compound & space group & system & method & remark & result \\
\hline
amorphous SiO2 with 4.1 OH per nm² & - & reaction O-[C3H9Si]* + Ru(EtCp)2 → O-Ru(EtCp)* + [C3H9Si]EtCp (Ru(EtCp)2 = bis(ethylcyclopentadienyl)ruthenium) at a full inhibitor layer of (dimethylamino)trimethylsilane (bound by SiMe3(NMe2) + H* → SiC3H9* + C2H7N; 2.8 per nm²), less one molecule per cell,, 1.45 nm² cell & optB88-vdW//r²SCAN+rVV10 & not checked against measurements; one patch of a glass that a learned potential made; the slab has a lower form & final-state energy with products adsorbed, relative to reactants at infinite separation 2.40 eV \\
amorphous form of InGaZnO₄ & - & H atom (of a hydroxyl; nearest O at 0.973 and 2.25 Å; its O has Zn at 1.93 Å (which has 4 O), In at 2.25 Å (5 O), In at 2.33 Å (4 O)) at interstitial H (charge -1; as a hydroxyl; nearest metals Zn at 2.4 Å, Ga at 2.6 Å, In at 2.6 Å, In at 2.9 Å and Zn at 3.2 Å) & LAK on r²SCAN geometries & such values missed their lab check, which had only other elements; a learned potential made the glass; it may ionize in a larger cell; metals trap two of the electrons, and in HSE06 such forms are almost never as stable as charge +1; includes a lasting rearrangement of the glass & NQCC C_Q for ²H 0.276 MHz; η_Q 0.04 \\
1,3-dimethylimidazol-2-ylidene adsorbed on hydroxylated α-Al2O3(0001), with 15.3 bridging OH per nm² & - & molecularly adsorbed at 0.73 per nm² & r²SCAN+rVV10 & - & surface deformation energy 0.18 eV; E_def(adsorbate) 0.03 eV; adsorbate-surface interaction energy E_int at the adsorbed geometry -1.12 eV; E_ads,nl (nonlocal dispersion part of the adsorption energy) -0.31 eV \\
TaB$_{2}$ & P6/mmm & B-site Cu & r2SCAN & - & Cu Bader charge -0.78 e; local magnetic moment on Cu 0.0 μB; V_rel 7.9 Å^3; shortest Cu-B interatomic distance 1.92 Å \\
Hf₀.₅Zr₀.₅O₂ (polar orthorhombic Pca2₁) doped with Sc on 6.25% of the cation sublattice and charge-balanced by vacancies on 1.56% of O sites & - & (111) film, +1% biaxial strain, Hf₁₅Zr₁₅Sc₂O₆₃ SQS cell, homogeneous polarization switching via Pbcm with O crossing the cation planes & PBEsol & the same calculation in r2SCAN+rVV10 missed its lab check; real films switch at far lower fields & intrinsic E_c from the steepest slope of the path (forward) 17.4 MV/cm; intrinsic coercive field from the maximum slope of the switching path, backward 17.4 MV/cm \\
a-Si₃N₄ with 4.3 NH₂/nm² and 4.3 NH/nm² & - & reaction [C2H3O2]* + HfI4 → I* + [C2H3O2]HfI3 at a full inhibitor layer of acetic acid (bound by AcOH + NH2* → C2H3O2* + NH3; 4.3 per nm²), less one molecule per cell,, surface cell area 1.16 nm² & optB88-vdW//r²SCAN+rVV10 & not checked against measurements; its edge-sharing tetrahedra may be unusually reactive; one patch of a glass that a learned potential made; the slab has a lower form & transition-state energy referenced to the reactants at infinite separation 0.61 eV; activation barrier relative to the adsorbed state 2.38 eV; final-state energy with products adsorbed, relative to reactants at infinite separation -0.90 eV; overall energy change of reaction from isolated reactants to isolated products 0.17 eV \\
Ru(0001) with one hcp-bound O atom per four top-layer Ru atoms (2×2 periodicity) & - & surface O atom (bonded to Ru, and to 2 Si of the adsorbate; 1.1 Å above the adsorbate-free surface's top heavy atom) beside reacted Si2H6 (split into 2 × SiH2 (on O and Ru) and 2 × H (on Ru)), adsorbate coverage of 0.99 per nm² & RPBE ΔSCF on r²SCAN+rVV10 geometries & its lab check passed, but had no case like this; other products may be lower & O 1s binding energy (referenced to the Fermi level, calibrated to one measured line) 531.08 eV \\
hexagonal lanthana & P3̄m1, No. 164 & V_La center, charge -2, spin 1/2, about Cs symmetry, nucleus: La with 7 O at 2.30 to 2.96 Å, 2.86 Å from the atom with the most spin, mean of 2 alike & HSE06 & this charge is never the stable one; the state is in doubt; the isotropic part lacks core polarization & ¹³⁹La Fermi contact hyperfine coupling -24.9 MHz; b(¹³⁹La) (A∥ = a_iso + 2b) -2.13 MHz \\
the first intermediate in the aqueous cleavage of the Si-O bond of Si(OH)2(O⁻)-OSiH3 (a cluster model of SiO2 in an alkali) by HF with H3O⁺ & - & 3 further explicit waters, etchant at 1 mol/L, its parts already together, associative path; at this point: adduct & ωB97M-V/SMD//B3LYP-D4 & - & Wiberg bond index (WBI) for the Si-O bond to the departing group 0.51; IAO partial charge of the central Si 1.91 e; charge of the departing O atom in the intrinsic atomic orbital basis -0.99 e; Wiberg index of the Si–F bond just formed 0.48 \\
single Cr adatom on free-standing monolayer h-BN with an H-terminated six-atom ring vacancy (6 rim atoms, one H each) & - & adatom at its adsorption site, supercell with 72 sheet atoms & r²SCAN+rVV10 & - & HOMO energy relative to the vacuum level on the atom's side -4.08 eV; bottom empty electronic level, measured from the vacuum level on the side where the atom sits -1.82 eV \\
interstitial Cu at the Σ5 (210)[001] symmetric tilt grain boundary in diamond-cubic Si & - & charge state 0, single solute atom in a 0.99 nm² boundary cell & PBEsol & not checked against measurements & energy change on moving the solute from an interstitial site in bulk Si to the most stable segregation site -0.37 eV \\
gaseous SnFCl3⁺ & - & doublet, cation of: trichlorofluorotin & ωB97X-D3(BJ) & - & ∠(Cl–Sn–F)_max 118 degrees \\
amorphous In-Ga-Zn-O (In:Ga:Zn = 2:1:3) & - & O atom (bonded to 2 In and 1 Zn at 1.94 to 2.13 Å), quenched structure 1, no defects & LAK on r²SCAN geometries & such values missed their lab check; a learned potential made the glass & nuclear quadrupole coupling constant C_Q of ¹⁷O 4.39 MHz \\
a single Ru adatom on Co(0001) with Al in a quarter of its top layer & - & - & r²SCAN+rVV10 & not checked against measurements; the added element's arrangement is assumed & lowest hopping diffusion barrier 0.767 eV \\
O vacancy near the interface of SiO₂ on the (0001) and (000-1) faces of 4H-SiC & - & SiO₂/4H-SiC interface #2 (C-face, (0001̄)), 5.3 Å on the amorphous SiO₂ side, bonded to 2 Si & HISS & one site in one model; the same calculation in HSE06 missed its lab check & E_t − E_v (+2/0), 4H-SiC 0.86 eV \\
non-polar orthorhombic HfO₂ (space group Pbcn) & - & film constrained in plane to the (001) net of the polar phase, biaxially strained by 0%, in its own energetically favored orientation & PBEsol & not checked against measurements & energy relative to the polar orthorhombic Pca2_1 film 78.2 meV per formula unit \\
cubic nickel monoaluminide & Pm3̄m, No. 221 & Ag_Ni center & r²SCAN + defect scattering theory & not checked against measurements; may not be converged with the cell's size & specific residual resistivity (dilute limit) 0.764 μΩ cm per at.% \\
indium(III) nitride & - & Ge_In center, defect charge of +1 & PBEsol & the host's gap nearly or wholly closes in this functional & radial force constant of the shortest Ge–N pair 8.8 eV/Å²; k_stretch(Ge–N) for the 2nd–4th closest N atoms to Ge 8.2 eV/Å² \\
formation of TiCpCl2* + AlCl₄* from TiCpCl3* + AlCl₃* on the Al-terminated Al₃Ti(110) slab & - & - & r²SCAN+rVV10//rev-vdW-DF2 & the same calculation in rev-vdW-DF2 missed its lab check; may include the slab's own magnetism; a lower path, on which other bonds change too, may exist & E_act vs. separately adsorbed reactants 0.64 eV \\
reaction H2* → 2 H* on Mo(110) precovered with 1.1 PhEt per nm² & - & 1.75 nm² cell, PhEt: ethylbenzene & RPBE//rev-vdW-DF2 & - & reverse activation barrier from the separately adsorbed products 1.06 eV; saddle-point energy with respect to the gaseous reactant -0.11 eV \\
wurtzite AlN with Zn on 8.33% of the cation sites and Ti on 8.33% of the cation sites & - & (0001) film at -3% biaxial strain, one quasi-random Al40Zn4Ti4N48 cell & r2SCAN & not checked against measurements & cell parameter a 3.047 Å; c-axis length 5.093 Å \\
one H2O molecule incorporated in a-In₂O₃ (intact or as two OH groups) & - & at a site beside a void where it rests at charge 0 as two hydroxyls, with O bonded to In at 2.14 Å, In at 2.20 Å, and O bonded to In at 2.15 Å, In at 2.22 Å, In at 2.23 Å & r2SCAN & a learned potential made the glass; not checked against measurements, and a related check on crystals missed; one site in one model & energy change on splitting the molecule into two hydroxyl groups -0.57 eV \\
the reaction Mo(NH2)F6* → Mo(NH)F6* + H* on Mo/N-terminated β-Mo2N(001) & - & - & RPBE//rev-vdW-DF2 & this method puts whole depositions too far uphill & energy of reaction with all species adsorbed separately 0.43 eV \\
gas-phase reaction MoF6 + SiH3NHSiH3 → Mo(N(SiH3)2)F5 + HF & - & second reactant: a molecular model of an imide bridge; surface modeled: silicon nitride & transition-state theory with Eckart tunneling on r²SCAN-D4//ωB97X-D3(BJ) & not checked against measurements & log10(k_∞/cm³ molecule⁻¹ s⁻¹) at 100 °C -27.0; log10(k_∞/cm³ molecule⁻¹ s⁻¹) at 200 °C -24.6; log10(k_∞/cm³ molecule⁻¹ s⁻¹) at 300 °C -23.0; log10(k_∞/cm³ molecule⁻¹ s⁻¹) at 400 °C -21.8 \\